Simulation summary

rev-vdW-DF2 gives adsorbed CCHO on Mo(111) a nearest surface Mo distance from adsorbate C of 2.17 Å, a nearest surface Mo distance from adsorbate O of 2.12 Å, a d(C–C) in the adsorbate of 1.43 Å, a length of the C–H bond in the adsorbed state of 1.10 Å and a length of the C–O bond in the adsorbed state of 1.41 Å.